{"compound": "TaCoGe", "space_group": "P4/nmm", "method": "HSE", "remark": "without LO-TO splitting", "top zone-centre optical mode [cm^-1]": 335}
{"compound": "CdHg5S2Se4", "space_group": "P1", "system": "-0.5% biaxial strain in the (001) plane", "method": "GGA-PBEsol", "remark": "without LO-TO splitting", "top zone-centre optical mode [cm^-1]": 267}
{"compound": "Cs2SiS3", "space_group": "C2/m", "method": "r²SCAN+D4", "remark": "without LO-TO splitting", "top zone-centre optical mode [cm^-1]": 586}
{"compound": "RbCaSbCl6", "space_group": "P312", "method": "PET-OMAD-S+D3(BJ) (machine-learned potential)", "remark": "doubtful: it relaxed to a cell whose proportions differ from the given one's by over 8%; without LO-TO splitting", "top zone-centre optical mode [cm^-1]": 260}